First-principles data

| crystal | space group | functional | energy of formation [eV/atom] | expt. |
|---|---|---|---|---|
| zincblende tantalum(III) nitride | F-43m, #216 | optB86b-vdW | -0.8 | TaN (phase not stated): formation enthalpy = -252.3 kJ/mol (298 K) |